Computed values

Within HSE06, a (110) film of Hf5In3 (about 11 Å thick ({100} on the underlying cubic axes), with Mg for the outermost In) is found to have a work function of 3.81 eV.